DFT results

At the r2SCAN level, RhAs in Pnma shows a mass per unit volume of 9.46 g cm⁻³, an energy above the lowest-energy combination of other phases of 23 meV atom⁻¹, a cohesive energy of 4.68 eV per atom and a total density of states (TDOS) at EF of 0.43 per eV per atom. In the lab, it shows a density of 9.72 g/cm³ (cherepanovite, natural mineral with minor Ru, Pt, Ni, calculated from X-ray cell).
According to r2SCAN+rVV10, BaHS(BH4) in Cm has a mass per unit volume of 2.87 g cm⁻³ and a cohesive energy of 3.56 eV per atom.
At the r2SCAN level, ScNiP in Pnma shows a mass per unit volume of 5.39 g cm⁻³, a cohesive energy of 5.30 eV per atom and a total density of states (TDOS) at EF of 0.05 per eV per atom.
According to r2SCAN+rVV10, RbLuSn2O6 in C2/m has a mass per unit volume of 6.31 g cm⁻³, an energy above the lowest-energy combination of other phases of 35 meV atom⁻¹ and a cohesive energy of 5.35 eV per atom.